Fe₃NiCo₂ (space group Cmmm) by DFT (PBEsol) -> formation enthalpy 0.02 eV atom⁻¹
CaCuBiTe₃ (space group P2₁/m) by PET-OMat-S (machine-learned potential) -> formation enthalpy -0.60 eV atom⁻¹
ZnCu3O4 (space group Pm-3m) by r²SCAN+D3(BJ) -> formation enthalpy -0.82 eV atom⁻¹
AuInTeSe (space group P1) by DFT (PBEsol) -> formation enthalpy -0.19 eV atom⁻¹
Mg₄Cu₄As₃P (space group I4mm) by DFT-LDA (remark: doubtful: it includes the strain energy of another functional's geometry) -> formation enthalpy -0.40 eV atom⁻¹
SiSn (space group P3m1) by PET-OMat-S (machine-learned potential) -> formation enthalpy 0.15 eV atom⁻¹
In2LuAlS6 (space group R3) by DFT (r2SCAN) -> formation enthalpy -1.25 eV atom⁻¹
Ta2WSi6 (space group C222) by optB88-vdW -> formation enthalpy -0.21 eV atom⁻¹
ScZr₄NbSi₄ (space group P4/m) by DFT (PBEsol) -> formation enthalpy -0.92 eV atom⁻¹
Ca₂Mn₃As₂O₂ (space group I-4m2) by SOGGA -> formation enthalpy -1.33 eV atom⁻¹
B2 PdAl (space group Pm-3m) by OFR2 -> formation enthalpy -0.86 eV atom⁻¹ [lab value: PdAl (phase not stated): formation enthalpy -180 kJ/mol, or -0.95 eV/atom]
SrBi2SnO6 (space group R3) by MACE-MPA-0 (machine-learned potential) -> formation enthalpy -1.83 eV atom⁻¹